Relaxed structures from a DFT study of these cases:
- an O vacancy with added NH near the interface of amorphous La2O3 on amorphous SiO2
- an O vacancy near the interface of amorphous La2O3 on amorphous SiO2

They can include metastable forms and reference structures, such as a clean host or a free molecule. Learned potentials proposed many of the starting structures, and made any amorphous part.

A periodic cell (HLa36NO123Si35, charge +2), relaxed in r2SCAN:
196
Lattice="11 0 0 0 11 0 0 0 26.0342" pbc="T T T"
La 4.896 10.477 0.087
La 1.314 0.936 0.324
O 4.744 5.804 0.313
O 5.855 8.154 0.317
O 0.92 8.197 0.411
La 8.707 3.046 0.737
O 2.705 3.514 0.716
O 7.42 10.902 0.669
O 9.978 0.503 0.802
La 10.218 6.498 0.845
O 0.116 3.368 0.876
O 2.966 10.546 1.036
La 2.713 6.903 1.405
O 5.909 3.175 1.537
O 8.609 5.013 2.145
O 9.512 8.28 2.529
La 7.263 8.992 2.461
O 5.315 10.593 2.45
O 0.765 6.003 2.574
La 6.181 5.313 2.695
O 1.317 1.234 2.814
O 8.56 2.102 2.84
La 2.227 3.762 3.148
La 10.112 0.21 3.231
O 3.864 5.532 3.239
La 6.411 1.518 3.323
O 2.559 8.246 3.261
La 2.933 10.559 3.384
O 6.27 7.509 3.972
La 0.151 7.605 4.135
La 9.349 4.112 4.256
O 8.025 10.322 4.327
O 6.805 3.941 4.414
O 0.606 10.035 4.717
O 3.344 2.491 4.789
O 10.141 1.813 4.957
O 0.803 4.019 5.026
La 3.991 7.419 5.029
O 9.369 6.213 5.508
O 6.154 1.332 5.674
O 3.426 9.977 5.651
La 1.231 1.795 5.792
La 7.521 8.378 6.03
La 5.173 3.537 6.073
O 1.627 7.417 6.098
La 8.491 0.985 6.337
O 3.946 5.546 6.508
O 5.418 8.154 6.926
La 1.404 9.592 6.88
La 1.631 5.229 6.956
La 4.958 10.809 7.181
O 8.839 3.052 7.511
O 10.527 0.065 7.563
O 7.364 10.367 7.554
O 1.465 2.869 7.82
La 8.829 5.592 7.814
O 6.452 4.837 7.975
O 8.511 7.836 8.07
O 4.978 2.156 8.156
O 2.836 10.709 8.377
La 4.963 6.466 8.628
O 0.005 5.356 8.667
La 7.042 2.839 9.147
La 9.212 9.829 9.12
O 2.941 5.37 9.168
La 10.493 2.792 9.295
La 3.143 2.785 9.453
O 8.772 1.241 10.028
O 8.694 4.358 10.093
O 4.196 8.522 10.264
O 0.202 8.834 10.356
La 1.175 5.95 10.533
La 2.258 10.052 10.533
O 1.099 3.647 10.811
O 6.184 6.369 11.046
O 2.563 1.228 11.075
N 3.607 7.779 11.383
O 8.386 9.661 11.359
O 6.463 2.569 11.453
O 4.031 3.787 11.652
La 6.278 8.591 11.669
La 8.014 5.196 12.068
H 3.332 8.47 12.104
La 8.218 0.955 12.221
Si 5.333 3.176 12.42
O 5.753 10.825 12.367
O 10.634 6.284 12.621
La 10.191 8.726 12.594
La 1.917 2.627 12.725
O 10.91 1.432 12.77
La 4.283 5.979 12.921
O 1.516 9.532 12.906
O 8.702 3.203 13.23
O 5.963 4.418 13.246
O 1.914 5.14 13.165
O 8.135 7.531 13.297
O 4.663 2.047 13.416
Si 5.029 0.466 13.643
Si 0.516 5.639 13.827
O 5.679 7.651 13.895
O 9.607 10.592 13.968
O 3.598 10.805 14.012
Si 10.661 0.774 14.238
Si 2.147 10.114 14.259
O 10.706 4.409 14.52
Si 7.149 7.699 14.586
Si 9.409 3.393 14.659
O 1.13 0.276 14.841
O 6.148 0.438 14.829
O 0.88 6.776 14.971
O 10.024 1.972 15.185
O 2.434 8.876 15.273
O 7.365 9.125 15.334
O 3.488 6.355 15.431
O 8.288 4.032 15.669
O 7.474 6.54 15.675
Si 2.179 7.362 15.749
Si 6.74 10.46 15.981
O 5.637 4.796 16.171
Si 7.258 5.093 16.351
Si 4.228 5.435 16.626
O 7.872 0.251 16.816
O 5.482 10.102 16.931
O 3.115 4.313 16.973
O 2.075 7.399 17.36
O 0.977 2.894 17.721
O 7.604 5.104 17.943
O 4.452 6.44 17.871
Si 8.328 1.091 18.11
O 9.932 1.305 18.124
O 7.586 2.53 18.194
Si 2.383 3.531 18.192
Si 3.304 7.459 18.434
Si 5.21 9.855 18.498
O 3.413 2.371 18.628
O 3.911 8.922 18.623
Si 10.774 2.537 18.755
O 9.764 3.8 18.927
Si 8.143 3.896 18.883
O 6.551 9.16 19.126
O 4.884 0.252 19.253
O 1.959 4.521 19.412
O 7.934 0.345 19.479
Si 3.794 1.309 19.784
O 2.786 6.954 19.852
Si 7.62 9.904 20.098
O 0.407 2.154 20.204
O 2.472 0.515 20.276
O 7.599 4.04 20.402
O 9.042 9.162 20.351
Si 2.503 5.533 20.547
O 4.417 2.189 21.004
O 3.894 4.868 21.039
Si 1.128 0.983 21.065
O 0.072 10.778 21.179
O 0.355 8.184 21.293
Si 10.285 9.391 21.392
O 6.796 10.129 21.467
Si 4.409 3.573 21.834
O 1.51 5.892 21.789
Si 7.447 3.822 21.986
Si 1.357 7.438 22.326
O 2.897 8.02 22.347
O 5.875 3.878 22.409
O 1.641 1.542 22.501
O 7.994 2.367 22.492
O 8.151 5.028 22.792
O 9.6 9.426 22.851
Si 6.297 10.067 22.964
O 3.464 3.414 23.15
O 4.763 9.625 23.235
O 6.357 0.539 23.648
Si 3.875 8.302 23.579
Si 2.439 2.255 23.709
O 0.839 7.722 23.832
O 7.191 9.01 23.794
Si 7.545 1.651 23.884
O 4.873 7.104 23.999
Si 8.774 8.716 24.011
O 9.018 7.135 24.108
Si 8.333 5.663 24.262
O 8.785 0.848 24.574
O 1.303 3.034 24.606
O 3.35 1.421 24.757
O 0.953 10.3 24.753
O 6.996 2.721 24.935
O 3.038 8.628 24.946
O 6.907 5.916 25.038
Si 1.333 8.793 25.011
O 9.258 4.853 25.261
Si 5.619 6.837 25.442
O 9.156 9.326 25.463
La 4.856 3.52 25.608
O 1.29 5.555 25.829
Si 8.826 10.871 25.912
Si 1.306 3.978 25.988

A periodic cell (HLa36NO123Si35, charge +2), relaxed in r2SCAN:
196
Lattice="11 0 0 0 11 0 0 0 26.0342" pbc="T T T"
La 4.919 10.509 0.021
O 4.684 5.829 0.262
O 5.827 8.168 0.295
La 1.351 0.865 0.377
O 0.935 8.185 0.351
O 7.431 10.877 0.577
O 2.767 3.372 0.658
O 9.985 0.475 0.828
La 8.724 2.99 0.775
O 0.166 3.328 0.911
La 10.296 6.444 0.854
O 3.012 10.429 1.046
La 2.771 7.055 1.387
O 5.988 3.264 1.555
O 8.735 4.977 2.163
La 7.294 9.053 2.414
O 5.369 10.677 2.438
O 0.891 6.096 2.539
O 9.505 8.268 2.562
La 6.365 5.353 2.749
O 1.401 1.101 2.887
O 8.567 2.078 2.919
La 2.534 3.831 3.035
O 4.008 5.649 3.203
La 10.125 0.193 3.301
La 6.336 1.615 3.436
O 2.652 8.295 3.358
La 3.118 10.564 3.398
O 6.347 7.558 3.964
La 9.616 4.019 4.206
La 0.214 7.642 4.162
O 7.992 10.359 4.339
O 3.748 2.501 4.452
O 6.897 4.063 4.535
O 1.071 3.931 4.826
O 0.422 9.946 4.838
La 4.015 7.259 5.038
O 10.286 1.798 5.056
La 1.555 1.736 5.574
O 9.965 5.901 5.593
O 6.216 1.391 5.784
O 3.146 10.676 5.861
La 7.461 8.561 5.979
O 1.74 7.505 6.128
La 5.272 3.571 6.199
La 8.475 1.033 6.353
O 3.838 5.445 6.542
La 1.441 5.255 6.761
O 5.318 8.307 6.809
La 1.358 9.651 6.999
La 4.94 10.749 7.509
O 1.712 2.847 7.624
O 8.716 3.051 7.59
O 7.422 10.361 7.563
O 10.532 0.19 7.841
La 8.795 5.579 7.751
O 8.673 7.875 7.825
O 6.4 4.997 8.087
O 5.054 2.158 8.35
O 10.914 5.023 8.485
O 2.811 10.389 8.63
La 4.982 6.807 8.775
La 10.63 2.495 8.963
La 9.194 9.739 9.159
La 7.082 3.031 9.331
O 2.818 5.7 9.369
La 3.184 3.004 9.453
O 5.093 9.109 9.814
H 2.415 7.568 9.91
O 8.82 1.417 10.078
O 8.68 4.747 10.22
N 2.863 6.779 10.397
O 10.738 8.196 10.511
La 0.486 5.786 10.572
O 1.016 3.446 10.697
La 3.092 10.13 10.809
O 2.808 1.333 11.008
O 5.958 6.536 11.111
O 8.457 9.845 11.415
O 4.071 3.858 11.629
O 6.537 2.655 11.658
La 6.395 8.811 11.674
La 7.932 5.311 12.239
La 8.455 1.146 12.268
O 5.061 10.688 12.341
Si 5.313 3.262 12.515
La 1.898 2.623 12.657
La 4.166 6.115 12.674
La 10.198 8.702 12.67
O 10.416 6.164 12.833
O 1.651 9.544 12.875
O 10.989 1.339 12.965
O 1.791 5.093 13.083
O 8.865 3.341 13.291
O 5.824 4.561 13.33
O 8.069 7.624 13.33
O 4.612 2.12 13.463
Si 4.799 0.507 13.693
O 5.58 7.704 13.844
Si 0.482 5.577 13.912
O 9.433 10.627 14.011
O 3.346 0.113 14.301
Si 2.094 10.065 14.336
Si 10.586 0.673 14.406
Si 7.024 7.715 14.588
O 6.106 0.335 14.659
Si 9.481 3.407 14.775
O 10.828 4.351 14.76
O 0.922 6.782 14.945
O 0.886 10.912 15.058
O 2.588 8.784 15.207
O 9.979 1.934 15.285
O 3.514 6.243 15.375
O 7.26 9.083 15.431
O 7.353 6.488 15.607
O 8.309 4.032 15.725
Si 2.256 7.295 15.712
Si 6.675 10.492 15.94
O 5.647 4.654 16.225
Si 7.234 5.07 16.37
Si 4.237 5.34 16.589
O 7.799 0.339 16.738
O 5.411 10.245 16.916
O 3.097 4.251 16.959
O 2.116 7.342 17.319
O 0.967 2.842 17.737
O 4.479 6.375 17.814
O 7.614 5.143 17.956
Si 8.276 1.117 18.072
O 9.885 1.306 18.119
O 7.556 2.564 18.207
Si 2.38 3.48 18.189
Si 3.347 7.399 18.39
Si 5.195 9.857 18.465
O 3.418 2.329 18.633
O 3.936 8.871 18.557
Si 10.748 2.517 18.762
O 9.759 3.8 18.926
Si 8.138 3.923 18.892
O 6.556 9.146 19.036
O 4.859 0.196 19.31
O 7.879 0.332 19.419
O 1.972 4.479 19.408
Si 3.772 1.271 19.8
O 2.846 6.901 19.818
Si 7.619 9.876 20.028
O 0.367 2.135 20.218
O 2.433 0.49 20.263
O 9.058 9.16 20.27
O 7.604 4.068 20.416
Si 2.523 5.497 20.531
O 4.391 2.144 21.028
Si 1.104 0.967 21.07
O 3.889 4.819 21.071
O 0.377 8.178 21.225
O 0.045 10.767 21.19
Si 10.28 9.362 21.34
O 6.817 10.044 21.419
O 1.519 5.89 21.754
Si 4.403 3.523 21.862
Si 7.451 3.822 21.995
Si 1.375 7.44 22.268
O 2.916 8.021 22.295
O 5.878 3.83 22.423
O 1.65 1.513 22.496
O 8.034 2.378 22.49
O 8.127 5.028 22.823
O 9.586 9.337 22.794
Si 6.336 10.033 22.923
O 3.483 3.353 23.197
O 4.791 9.626 23.2
Si 3.896 8.303 23.528
O 6.429 0.509 23.59
Si 2.45 2.18 23.729
O 0.847 7.728 23.773
O 7.206 8.976 23.783
Si 7.596 1.631 23.869
O 4.902 7.112 23.954
Si 8.788 8.675 23.999
O 9.025 7.099 24.166
Si 8.324 5.633 24.304
O 8.855 0.852 24.553
O 1.303 2.949 24.622
O 0.962 10.307 24.735
O 3.362 1.315 24.753
O 7.019 2.667 24.945
O 3.045 8.629 24.886
Si 1.341 8.793 24.953
O 6.889 5.891 25.074
O 9.244 4.806 25.294
Si 5.601 6.846 25.421
O 9.208 9.322 25.424
La 4.925 3.567 25.601
O 1.38 5.487 25.855
Si 8.868 10.858 25.879
Si 1.353 3.907 25.993

A periodic cell (HLa36NO123Si35, charge +3, net moment 1 μB), relaxed in r2SCAN:
196
Lattice="11 0 0 0 11 0 0 0 26.0342" pbc="T T T"
Si 1.453 3.828 0.079
O 4.732 5.766 0.19
O 5.847 8.112 0.265
La 1.383 0.78 0.413
O 0.941 8.084 0.363
La 8.72 2.951 0.647
O 7.447 10.89 0.602
La 10.459 6.201 0.737
O 10.01 0.458 0.774
O 2.778 3.239 0.872
O 0.13 3.443 0.936
O 3.049 10.367 1.069
La 2.869 7.014 1.377
O 6.099 3.226 1.505
O 8.753 5.036 2.08
La 7.267 8.991 2.371
O 5.419 10.548 2.383
O 0.925 5.985 2.612
O 8.675 2.068 2.748
La 6.436 5.271 2.73
O 9.559 8.624 2.85
O 1.353 0.915 2.912
O 4.074 5.667 2.996
La 10.064 0.087 3.227
La 6.441 1.51 3.277
La 2.701 3.78 3.319
O 2.664 8.265 3.388
La 3.184 10.595 3.42
La 9.723 3.935 4.048
O 6.374 7.513 3.97
La 0.257 7.58 4.139
O 4.142 2.149 4.242
O 7.868 10.505 4.338
O 6.966 3.872 4.501
O 1.023 3.603 4.85
O 10.044 1.694 5.019
La 3.978 7.156 4.973
O 0.515 9.976 5.018
O 5.765 1.125 5.623
O 10.066 5.757 5.558
O 3.569 4.921 5.676
La 1.118 1.448 5.884
La 7.336 8.681 5.943
O 2.701 10.513 5.872
O 1.763 7.375 6.124
La 5.308 3.521 6.164
La 8.357 1.121 6.384
La 1.368 5.113 6.715
O 5.188 8.282 6.816
La 1.127 9.31 7.275
O 8.574 3.143 7.546
O 10.386 0.218 7.587
La 8.74 5.664 7.64
O 8.789 8.012 7.607
O 7.237 10.453 7.577
La 4.776 10.608 7.642
O 1.408 2.825 7.774
O 6.217 5.068 7.996
O 4.972 2.129 8.243
O 10.829 5.293 8.538
O 2.633 10.296 8.611
O 2.842 5.543 8.941
La 4.849 6.815 8.974
La 9.099 9.896 9.118
La 10.456 2.871 9.209
La 6.944 3.044 9.297
La 3.106 3.08 9.391
O 4.98 9.166 9.782
O 8.78 1.405 10.021
O 8.546 4.602 10.097
O 10.935 8.598 10.311
La 0.975 6.124 10.377
O 1.044 3.759 10.731
La 2.84 10.166 10.859
O 2.609 1.399 10.953
O 6.031 6.597 11.106
N 3.021 7.511 11.39
O 8.353 9.852 11.365
O 6.423 2.366 11.548
O 4.129 3.866 11.566
La 6.253 8.866 11.719
La 8.043 5.399 12.126
H 2.46 7.949 12.149
La 8.416 1.159 12.241
Si 5.338 3.171 12.42
O 4.811 10.648 12.39
La 1.895 2.748 12.648
O 10.629 6.333 12.632
La 10.202 8.817 12.556
O 0.021 1.425 12.945
La 4.333 6.025 12.963
O 1.548 9.676 12.994
O 1.949 5.207 13.13
O 8.841 3.388 13.168
O 6.043 4.416 13.18
O 8.151 7.656 13.302
O 4.549 2.14 13.437
Si 4.7 0.526 13.727
Si 0.557 5.695 13.811
O 5.681 7.708 13.915
O 9.457 10.694 13.933
O 3.285 0.205 14.449
Si 10.578 0.765 14.377
O 10.812 4.439 14.545
Si 2.024 10.169 14.458
O 6.072 0.342 14.604
Si 7.153 7.775 14.594
Si 9.465 3.493 14.653
O 0.911 6.829 14.952
O 0.821 0.036 15.151
O 9.932 2.033 15.212
O 2.513 8.866 15.298
O 3.506 6.336 15.434
O 7.364 9.176 15.372
O 8.317 4.125 15.62
O 7.487 6.595 15.653
Si 2.212 7.358 15.764
Si 6.685 10.534 15.898
O 5.672 4.812 16.134
Si 7.281 5.151 16.336
Si 4.25 5.405 16.619
O 7.793 0.405 16.685
O 3.154 4.262 16.945
O 5.434 10.224 16.871
O 2.092 7.351 17.372
O 0.985 2.873 17.706
O 7.638 5.155 17.923
O 4.477 6.395 17.872
Si 8.293 1.141 18.034
O 9.904 1.325 18.084
O 7.574 2.586 18.159
Si 2.397 3.505 18.168
Si 3.337 7.425 18.43
Si 5.206 9.869 18.43
O 3.934 8.899 18.548
O 3.417 2.351 18.64
Si 10.771 2.531 18.737
O 9.775 3.808 18.915
Si 8.155 3.932 18.86
O 6.565 9.157 19.004
O 4.873 0.221 19.256
O 7.892 0.341 19.372
O 1.978 4.525 19.363
Si 3.789 1.281 19.789
O 2.857 6.928 19.863
Si 7.622 9.892 19.998
O 0.403 2.143 20.189
O 2.462 0.496 20.281
O 9.058 9.182 20.274
O 7.591 4.058 20.372
Si 2.507 5.503 20.529
O 4.417 2.139 21.023
Si 1.122 0.978 21.064
O 3.845 4.797 21.096
O 0.365 8.188 21.243
O 0.058 10.783 21.179
Si 10.283 9.386 21.339
O 6.797 10.061 21.381
O 1.481 5.876 21.74
Si 4.405 3.512 21.866
Si 7.445 3.817 21.95
Si 1.355 7.42 22.269
O 2.896 7.998 22.304
O 8.007 2.36 22.447
O 5.88 3.856 22.397
O 1.641 1.518 22.515
O 8.153 5.023 22.75
O 9.601 9.379 22.802
Si 6.328 9.999 22.886
O 3.516 3.301 23.223
O 4.786 9.59 23.195
Si 3.899 8.257 23.517
O 6.42 0.466 23.576
O 7.208 8.932 23.725
Si 7.564 1.615 23.822
Si 2.48 2.13 23.751
O 0.844 7.667 23.79
O 4.927 7.076 23.912
Si 8.793 8.665 23.969
O 9.07 7.092 24.108
Si 8.364 5.628 24.224
O 8.826 0.865 24.545
O 1.391 2.886 24.732
O 3.396 1.249 24.764
O 0.985 10.236 24.776
O 6.969 2.654 24.885
O 3.062 8.558 24.897
O 6.954 5.882 25.025
Si 1.353 8.717 24.972
O 9.301 4.766 25.177
Si 5.643 6.797 25.366
O 9.165 9.306 25.412
La 4.896 3.504 25.621
O 1.578 5.403 25.89
Si 8.864 10.851 25.856
La 4.919 10.439 26.001

A periodic cell (HLa36NO123Si35, charge +3, net moment 1 μB), relaxed in r2SCAN:
196
Lattice="11 0 0 0 11 0 0 0 26.0342" pbc="T T T"
Si 1.448 3.851 0.089
O 4.656 5.801 0.138
O 0.935 8.128 0.338
O 5.822 8.123 0.271
La 1.386 0.791 0.457
O 7.452 10.915 0.591
La 8.746 2.965 0.675
O 10.015 0.474 0.792
La 10.456 6.258 0.761
O 2.787 3.276 0.874
O 0.142 3.435 0.961
O 3.045 10.345 1.072
La 2.858 7.103 1.367
O 6.1 3.293 1.526
O 8.785 5.061 2.099
La 7.278 9.035 2.384
O 5.424 10.616 2.368
O 0.961 6.017 2.607
La 6.485 5.344 2.748
O 8.672 2.095 2.792
O 9.557 8.592 2.779
O 1.368 0.915 2.999
O 4.118 5.771 2.99
La 10.07 0.057 3.272
La 6.443 1.575 3.268
La 2.748 3.929 3.275
O 2.64 8.319 3.391
La 3.235 10.605 3.433
La 9.771 3.988 4.049
O 6.413 7.565 3.995
La 0.243 7.635 4.178
O 4.118 2.237 4.281
O 7.867 10.508 4.331
O 7.006 3.96 4.505
O 1.099 3.696 4.824
O 10.134 1.771 5.03
La 4.02 7.272 4.974
O 0.254 9.91 5.093
O 5.846 1.263 5.619
O 10.088 5.8 5.59
La 1.265 1.539 5.706
O 3.638 5.072 5.719
O 3.071 10.475 5.867
La 7.427 8.662 5.99
La 5.362 3.624 6.176
O 1.808 7.465 6.182
La 8.375 1.157 6.316
La 1.441 5.169 6.752
O 5.295 8.261 6.838
La 1.309 9.546 7.062
La 4.812 10.739 7.482
O 1.517 2.839 7.633
O 8.591 3.129 7.595
O 7.353 10.486 7.552
O 10.422 0.443 7.709
La 8.792 5.673 7.699
O 8.809 8.014 7.759
O 6.3 5.096 7.957
O 5.075 2.192 8.236
O 10.863 5.159 8.57
O 2.716 10.971 8.573
La 4.849 6.752 8.857
La 10.52 2.657 9.005
O 2.857 5.48 8.981
La 9.2 9.964 9.104
La 6.984 3.082 9.339
La 3.089 2.709 9.369
O 4.699 9.034 9.801
O 8.799 1.428 10.083
O 8.427 4.771 10.152
La 1.051 5.82 10.431
O 0.198 8.981 10.463
O 1.049 3.545 10.698
La 2.664 10.106 10.664
O 2.631 1.281 11.139
O 5.827 6.596 11.132
O 8.325 9.817 11.332
O 4.081 3.769 11.55
O 6.413 2.318 11.587
N 2.738 7.598 11.654
La 6.15 8.868 11.653
La 7.993 5.382 12.199
La 8.421 1.135 12.257
Si 5.288 3.106 12.426
O 4.682 10.537 12.435
La 10.124 8.806 12.551
La 1.883 2.671 12.694
O 10.559 6.319 12.669
La 4.277 5.989 12.872
H 2.162 8.757 12.858
O 0.054 1.26 12.984
O 1.876 5.155 13.059
O 8.873 3.352 13.179
O 5.955 4.376 13.193
O 1.633 9.555 13.185
O 8.073 7.67 13.259
O 4.519 2.067 13.454
Si 4.677 0.456 13.742
Si 0.526 5.67 13.807
O 5.612 7.692 13.88
O 9.439 10.614 14.007
Si 10.568 0.682 14.427
O 3.319 0.169 14.603
O 6.087 0.278 14.567
O 10.816 4.417 14.582
Si 7.08 7.749 14.563
Si 9.482 3.453 14.67
Si 2.091 10.132 14.684
O 0.948 6.805 14.929
O 9.96 1.991 15.221
O 0.807 10.948 15.229
O 3.514 6.249 15.427
O 7.313 9.107 15.411
O 2.561 8.804 15.457
O 8.325 4.068 15.629
O 7.445 6.515 15.557
Si 2.233 7.258 15.805
Si 6.686 10.507 15.894
O 5.68 4.717 16.146
Si 7.277 5.103 16.32
Si 4.265 5.327 16.619
O 7.805 0.394 16.655
O 5.436 10.256 16.885
O 3.159 4.2 16.959
O 2.095 7.203 17.408
O 0.985 2.837 17.726
O 7.651 5.15 17.903
O 4.511 6.334 17.857
Si 8.28 1.131 18.019
O 9.892 1.307 18.096
O 7.571 2.582 18.153
Si 2.391 3.478 18.198
Si 3.37 7.354 18.431
Si 5.189 9.841 18.428
O 3.929 8.846 18.475
O 3.408 2.334 18.697
Si 10.762 2.512 18.752
O 9.774 3.797 18.908
Si 8.155 3.929 18.856
O 6.54 9.126 19.015
O 4.827 0.165 19.283
O 7.848 0.322 19.34
O 1.962 4.531 19.361
Si 3.77 1.242 19.83
O 2.935 6.892 19.887
Si 7.606 9.88 19.99
O 0.388 2.139 20.21
O 2.432 0.473 20.31
O 9.051 9.185 20.251
O 7.599 4.069 20.371
Si 2.512 5.482 20.544
Si 1.1 0.975 21.096
O 4.421 2.078 21.066
O 3.822 4.728 21.102
O 0.36 8.196 21.216
O 0.025 10.79 21.203
Si 10.264 9.381 21.331
O 6.807 10.066 21.383
O 1.489 5.896 21.741
Si 4.406 3.466 21.888
Si 7.451 3.829 21.953
Si 1.354 7.447 22.254
O 2.889 8.038 22.281
O 5.883 3.841 22.39
O 1.632 1.524 22.536
O 8.031 2.383 22.455
O 8.136 5.041 22.766
O 9.571 9.355 22.785
Si 6.325 10.037 22.886
O 4.776 9.64 23.17
O 3.53 3.276 23.253
Si 3.894 8.304 23.493
O 6.426 0.508 23.564
Si 7.581 1.641 23.832
Si 2.472 2.121 23.782
O 0.833 7.715 23.767
O 7.189 8.979 23.753
O 4.932 7.131 23.884
Si 8.772 8.681 23.982
O 9.027 7.107 24.136
Si 8.335 5.638 24.249
O 8.842 0.883 24.547
O 3.382 1.237 24.796
O 1.387 2.892 24.75
O 0.979 10.288 24.772
O 6.99 2.679 24.899
O 3.052 8.6 24.87
Si 1.344 8.766 24.95
O 6.908 5.878 25.032
O 9.278 4.793 25.209
Si 5.608 6.822 25.352
O 9.179 9.33 25.409
La 4.913 3.546 25.63
O 1.546 5.425 25.892
Si 8.876 10.871 25.861
La 4.917 10.463 26.001

A periodic cell (HLa36NO123Si35, charge +3, net moment 1 μB), relaxed in r2SCAN:
196
Lattice="11 0 0 0 11 0 0 0 26.0342" pbc="T T T"
Si 1.257 3.934 0.023
La 4.949 10.466 0.025
O 4.681 5.842 0.266
O 5.935 8.147 0.276
La 1.381 0.844 0.378
O 1.001 8.164 0.425
La 8.796 2.973 0.671
O 2.729 3.586 0.692
O 7.456 10.892 0.658
O 10.031 0.436 0.801
La 10.165 6.588 0.789
O 0.154 3.256 1.013
O 3.079 10.527 1.073
La 2.656 6.729 1.46
O 5.611 3.155 1.676
O 8.683 5.032 2.04
La 7.26 8.966 2.385
O 5.409 10.516 2.464
O 0.593 5.988 2.585
O 9.533 8.441 2.611
O 8.684 2.127 2.789
La 6.41 5.235 2.818
O 1.559 1.101 2.967
La 3.011 3.38 3.054
La 10.122 0.123 3.254
O 4.007 5.503 3.262
O 2.584 8.156 3.332
La 6.471 1.498 3.363
La 3.18 10.458 3.432
La 10.179 4.036 3.784
O 6.369 7.478 3.993
La 0.222 7.642 4.183
O 7.993 10.499 4.284
O 4.165 2.023 4.483
O 6.779 3.842 4.53
O 1.474 3.712 4.76
O 0.388 9.973 4.903
O 10.312 1.845 4.979
La 4.023 7.199 5.02
O 10.224 5.647 5.483
O 5.962 1.109 5.74
La 1.455 1.547 5.691
O 3.069 10.516 5.928
La 7.404 8.701 5.966
O 1.769 7.431 6.123
La 8.585 1.119 6.331
La 5.321 3.534 6.266
O 3.928 5.393 6.524
La 1.508 5.15 6.715
O 5.298 8.285 6.825
La 1.285 9.508 7.074
O 8.716 3.039 7.6
La 8.854 5.548 7.588
O 8.802 7.918 7.599
O 7.408 10.46 7.565
La 4.801 10.666 7.589
O 10.464 0.296 7.703
O 1.66 2.811 7.67
O 6.451 4.966 8.008
O 5.053 2.152 8.341
O 10.93 5.101 8.462
La 4.966 6.674 8.705
O 2.671 10.367 8.686
La 10.62 2.604 9.065
La 9.191 9.804 9.114
La 7.098 3 9.345
O 2.861 5.599 9.265
La 3.184 3.069 9.47
O 4.935 9.015 9.781
H 2.647 7.838 9.912
O 8.861 1.38 10.094
O 8.647 4.675 10.13
O 10.844 8.358 10.403
La 0.706 5.929 10.454
O 1.015 3.602 10.724
N 3.043 7.496 10.8
La 2.921 10.21 10.914
O 2.696 1.419 11.027
O 5.973 6.512 11.083
O 8.382 9.805 11.345
O 6.512 2.573 11.637
O 4.089 3.861 11.661
La 6.314 8.782 11.662
La 7.981 5.322 12.163
La 8.433 1.126 12.28
O 4.991 10.684 12.326
Si 5.336 3.237 12.519
La 10.179 8.733 12.609
La 1.876 2.723 12.698
O 10.485 6.232 12.714
La 4.222 6.088 12.758
O 1.532 9.618 12.939
O 0.004 1.387 12.966
O 1.855 5.201 13.055
O 8.825 3.345 13.246
O 5.912 4.528 13.306
O 8.076 7.623 13.299
O 4.609 2.12 13.478
Si 4.771 0.502 13.693
Si 0.501 5.641 13.841
O 5.602 7.711 13.848
O 9.463 10.643 13.97
O 3.317 0.124 14.306
Si 10.588 0.715 14.4
Si 2.041 10.109 14.39
O 6.087 0.308 14.637
O 10.837 4.364 14.613
Si 7.056 7.728 14.58
Si 9.468 3.442 14.72
O 0.893 6.799 14.94
O 0.869 10.991 15.122
O 2.543 8.811 15.227
O 9.947 1.974 15.255
O 3.494 6.272 15.387
O 7.29 9.104 15.405
O 7.377 6.526 15.62
O 8.332 4.091 15.691
Si 2.222 7.315 15.722
Si 6.684 10.497 15.93
O 5.643 4.709 16.201
Si 7.239 5.1 16.361
Si 4.23 5.372 16.603
O 7.821 0.362 16.686
O 5.447 10.251 16.936
O 3.106 4.268 16.972
O 2.088 7.351 17.328
O 0.943 2.903 17.738
O 4.461 6.405 17.828
Si 8.285 1.128 18.032
O 7.594 5.141 17.953
O 9.89 1.332 18.096
O 7.546 2.564 18.168
Si 2.365 3.51 18.199
Si 3.323 7.429 18.397
O 3.909 8.905 18.54
Si 5.183 9.877 18.484
O 3.376 2.336 18.65
Si 10.733 2.545 18.763
Si 8.102 3.914 18.889
O 9.722 3.806 18.958
O 6.518 9.152 19.099
O 4.835 0.221 19.32
O 7.887 0.325 19.367
O 1.97 4.511 19.419
Si 3.745 1.29 19.821
O 2.824 6.943 19.83
Si 7.609 9.905 20.042
O 0.359 2.153 20.213
O 2.421 0.505 20.317
O 9.034 9.174 20.322
O 7.527 4.017 20.407
Si 2.511 5.534 20.54
O 4.353 2.178 21.048
Si 1.079 0.995 21.09
O 3.886 4.866 21.08
O 0.021 10.794 21.212
O 0.36 8.199 21.285
Si 10.267 9.386 21.376
O 6.827 10.167 21.436
O 1.504 5.903 21.77
Si 4.361 3.56 21.875
Si 7.4 3.803 21.992
Si 1.362 7.443 22.311
O 2.905 8.015 22.326
O 1.586 1.56 22.532
O 7.978 2.365 22.521
O 5.835 3.829 22.467
O 8.107 5.015 22.787
O 9.595 9.374 22.843
Si 6.311 10.063 22.92
O 3.408 3.421 23.199
O 4.774 9.63 23.182
Si 3.905 8.297 23.537
O 6.369 0.513 23.659
Si 2.389 2.247 23.748
O 0.865 7.709 23.835
O 7.186 8.999 23.764
Si 7.548 1.626 23.903
O 4.926 7.116 23.956
Si 8.758 8.681 23.997
O 8.98 7.1 24.143
Si 8.311 5.615 24.266
O 8.81 0.841 24.585
O 1.244 2.974 24.689
O 3.324 1.411 24.782
O 0.991 10.272 24.795
O 3.089 8.625 24.919
O 6.988 2.661 24.994
Si 1.391 8.761 25.015
O 6.88 5.834 25.059
O 9.271 4.81 25.238
Si 5.622 6.832 25.421
O 9.16 9.285 25.455
La 4.876 3.571 25.571
O 1.155 5.506 25.881
Si 8.866 10.837 25.907
